DFT results

r²SCAN with the gap of HSE06, with independent particles run on SbSiSe3 in P-31m finished: imaginary refractive index k of the film at 365 nm = 2.33, film RI at 365 nm = 3.72
linear response in r²SCAN run on Ti3ON3 in I-43m finished: total EPC strength = 0.56
DFT (r2SCAN) run on inverse spinel MgGa2O4 in Imma finished: E_form = -2.39 eV atom⁻¹
Boltzmann equation in r²SCAN+rVV10 run on Tl2ZnSiTe4 in I-42m, temperature: 300 finished: mean ratio of phonon line width to phonon frequency at 300 K (DFT-BTE, r2SCAN) = 9.26 %
r²SCAN+rVV10 run on Mg2(NO3)(OH)3 in P2_1 finished: density ρ = 2.31 g/cm3, E_hull (compound itself excluded from the hull) = -18 meV per atom, cohesion energy = 4.29 eV atom⁻¹
DFT (r2SCAN) run on La3AlTiS7 in P6_3 (remark: the magnetic order is undecided) finished: site magnetic moment (max.) = 1.22 Bohr magnetons, saturation magnetization = 0.08 T, E(lowest non-FM order) − E(FM) = 0.0 meV per magnetic atom
hybrid DFT (HSE06) run on LaBiO2Se in Cmcm finished: net magnetic moment μ = 0.00 Bohr magnetons per atom
r²SCAN's bands fitted to HSE06's (with spin-orbit coupling) run on K2SnSbCl in P3m1, temperature: 300, bands: hse06, carriers: electrons, doping: 19 finished: HSE06 band gap of the underlying bands, including spin–orbit coupling = 1.39 eV